At the collision-limit rate theory on CCSD(T)//ωB97X-D3(BJ) level, the ligand redistribution Ti(CH<sub>3</sub>)Cl<sub>3</sub>(g) + AlH(CH<sub>3</sub>)<sub>2</sub>(g) → TiH(CH<sub>3</sub>)Cl<sub>2</sub>(g) + Al(CH<sub>3</sub>)<sub>2</sub>Cl(g) (remark: not checked against measurements; no saddle was found, and the real rate may be far lower) shows a log10 of an upper bound on the high-pressure-limit rate coefficient in cm³ molecule⁻¹ s⁻¹ at 100 °C of -11.8, a log10 of an upper bound on the high-pressure-limit rate coefficient in cm³ molecule⁻¹ s⁻¹ at 200 °C of -11.1, a log10 of an upper bound on the high-pressure-limit rate coefficient in cm³ molecule⁻¹ s⁻¹ at 300 °C of -10.6 and a log10 of an upper bound on the high-pressure-limit rate coefficient in cm³ molecule⁻¹ s⁻¹ at 400 °C of -10.3.
At the collision-limit rate theory on PBE0-D3(BJ)//ωB97X-D3(BJ) level, the ligand redistribution Sc(C<sub>2</sub>H<sub>5</sub>)<sub>2</sub>Br(g) + Zn(C<sub>2</sub>H<sub>5</sub>)<sub>2</sub>(g) → Sc(C<sub>2</sub>H<sub>5</sub>)<sub>3</sub>(g) + Zn(C<sub>2</sub>H<sub>5</sub>)Br(g) (remark: not checked against measurements; no saddle was found, and the real rate may be far lower) shows a log10 of an upper bound on the high-pressure-limit rate coefficient in cm³ molecule⁻¹ s⁻¹ at 100 °C of -19.1, a log10 of an upper bound on the high-pressure-limit rate coefficient in cm³ molecule⁻¹ s⁻¹ at 200 °C of -17.0, a log10 of an upper bound on the high-pressure-limit rate coefficient in cm³ molecule⁻¹ s⁻¹ at 300 °C of -15.6 and a log10 of an upper bound on the high-pressure-limit rate coefficient in cm³ molecule⁻¹ s⁻¹ at 400 °C of -14.6.
According to collision-limit rate theory on PBE0-D3(BJ)//ωB97X-D3(BJ), the ligand redistribution WH<sub>3</sub>(O)F(g) + BH<sub>3</sub>(g) → WH<sub>4</sub>(O)(g) + BH<sub>2</sub>F(g) (remark: not checked against measurements; no saddle was found, and the real rate may be far lower) has a log10 of an upper bound on the high-pressure-limit rate coefficient in cm³ molecule⁻¹ s⁻¹ at 100 °C of -14.9, a log10 of an upper bound on the high-pressure-limit rate coefficient in cm³ molecule⁻¹ s⁻¹ at 200 °C of -13.5, a log10 of an upper bound on the high-pressure-limit rate coefficient in cm³ molecule⁻¹ s⁻¹ at 300 °C of -12.6 and a log10 of an upper bound on the high-pressure-limit rate coefficient in cm³ molecule⁻¹ s⁻¹ at 400 °C of -11.9.
According to collision-limit rate theory on r²SCAN-D4//ωB97X-D3(BJ), the vapor-phase conversion of IrCl(CO)<sub>3</sub> to Ir(CH<sub>3</sub>CH(CH<sub>3</sub>)O)(CO)<sub>3</sub> by protonolysis with CH<sub>3</sub>CH(CH<sub>3</sub>)OH (byproduct HCl) (remark: the same calculation in ωB97M-V missed its lab check on rates; no saddle was found, and the real rate may be far lower) has a log10 of an upper bound on the high-pressure-limit rate coefficient in cm³ molecule⁻¹ s⁻¹ at 100 °C of -21.6, a log10 of an upper bound on the high-pressure-limit rate coefficient in cm³ molecule⁻¹ s⁻¹ at 200 °C of -19.4, a log10 of an upper bound on the high-pressure-limit rate coefficient in cm³ molecule⁻¹ s⁻¹ at 300 °C of -17.9 and a log10 of an upper bound on the high-pressure-limit rate coefficient in cm³ molecule⁻¹ s⁻¹ at 400 °C of -16.9.